Computed values

Within r2SCAN, the Ti-Ga-Sn compound TiGaSn (Pmmm, No. 47) (remark: the magnetic order is undecided) is found to have a total magnetic moment per atom of 0.00 Bohr magnetons per atom.